Formula  Symmetry  Functional  Remark  Enthalpy of mixing ΔH_mix from the P21/m end members Pb2SnS3 and Cd2SnS3 [meV per atom]
CdPb3Sn2S6  Pm  r2SCAN0  doubtful: it includes the strain energy of another functional's geometry  21.19